DFT results

crystal	symmetry	method	result
LaMoGe3	P63/mmc	r²SCAN	nearest neighbours (Ge–Ge) 2.55 Å; nearest neighbours (Mo–Ge) 2.60 Å; nearest neighbours (La–Ge) 3.16 Å
Al₃PdIr₂Sc₃	P6̄2m	r²SCAN	nearest neighbours (Pd–Al) 2.57 Å; nearest neighbours (Ir–Al) 2.60 Å; nearest neighbours (Sc–Ir) 2.81 Å
Ga₁₁ZnHf₄	P4mm	r²SCAN	nearest neighbours (Ga–Ga) 2.78 Å; nearest neighbours (Hf–Ga) 2.78 Å; nearest neighbours (Hf–Zn) 2.78 Å
Sc₂SbSe	Pmma	r²SCAN	nearest neighbours (Sc–Sb) 2.86 Å; nearest neighbours (Sc–Se) 2.86 Å